Q: What does DFT (PBEsol) give for AuVZr2N (P4/mmm)?
A: The bulk modulus is 191 GPa.

Task: estimate the DFT (PBEsol) result for MoWSi4 (P4/nmm).
Answer: bulk modulus 226 GPa